DFT results

According to LDA, Al6PAs3Sb2 [P3m1] has a computed widest band gap in the vicinity of the Fermi level of 0.380 eV and a computed HOMO-LUMO energy gap ΔEHL of 0.380 eV.